DFT results

## Zr2O in P42/mnm, (001) surface, 4.9 Å film
vdW-DF3-opt2 results
remark: doubtful: it includes the strain energy of another functional's geometry
γ_surf: 1.9 J/m2